Formula	Space group	Case	Theory	Remark	Substitution energy [eV]
CoPdAs6	C2/m	Ge substituting for As (site 3 of 4), 1 in 24	OFR2	doubtful: it includes the strain energy of another functional's geometry	-0.15